At the r2SCAN+rVV10//rev-vdW-DF2 level, CCHC* → CHC* + C* on O-precovered Ru(0001) (3.9 O/nm²) (in-plane cell area 1.02 nm²) (remark: not checked against measurements) shows a ΔEr (each adsorbed species calculated separately) of 0.44 eV.
At the rev-vdW-DF2//r2SCAN+rVV10 level, the reaction SiH2* → SiH* + H* (further dissociation; following SiH4 → SiH3* + H* and then SiH3* → SiH2* + H*; the grafted Si is bonded to four Mo of the surface) on pristine Mo(110) surface (A = 1.12 nm² per surface cell) (remark: not checked against measurements) shows a ΔE_rxn of -0.17 eV and a ΔE to the best-site product found of -0.39 eV.
At the RPBE//rev-vdW-DF2 level, MoBr3* → MoBr2* + Br* on the Si-terminated tetragonal MoSi2(112) surface (remark: this method puts whole depositions too far uphill) shows a ΔEr (each adsorbed species calculated separately) of -0.57 eV.
According to r2SCAN+rVV10//rev-vdW-DF2, the reaction CHCHCHC* + O* → CCHCHC* + OH* on Rh(111) (remark: not checked against measurements; the slab's lower magnetic state isn't used) has a ΔEr (each adsorbed species calculated separately) of -0.03 eV.
At the optB88-vdW//rev-vdW-DF2 level, cleavage of chlorine from surface-bound MoOCl, with MoO and Cl both staying adsorbed, on Mo5Si3(110) terminated by silicon (remark: this method puts whole depositions too far uphill) shows a ΔEr (each adsorbed species calculated separately) of 0.10 eV.
At the optB88-vdW//r2SCAN+rVV10 level, the reaction [C2H5O]* + MoO2Cl2 → Cl* + [C2H5O]MoO2Cl at a full inhibitor layer of ethanol (bound by EtOH + OH* → C2H5O* + H2O; 5.4 per nm²) on amorphous Al2O3 with 7.2 OH per nm² (1.11 nm² cell) (remark: not checked against measurements; one patch of a glass that a learned potential made; the separated products may be too high; the slab has a lower form) shows an energy of the separated products relative to the separated reactants of 0.00 eV.
According to RPBE//rev-vdW-DF2, the reaction IrH(PF3)2* → Ir(PF3)2* + H* on Si-terminated IrSi(011) (axes b < a < c) (remark: this method puts whole depositions too far uphill) has a ΔEr (each adsorbed species calculated separately) of 0.20 eV.
According to rev-vdW-DF2, the elementary step SiHF3* + * → SiF3* + H* on C54-TiSi2(111) with Si termination (remark: not checked against measurements; a pose with a barely broken bond is lower) has a ΔEr (each adsorbed species calculated separately) of -0.52 eV.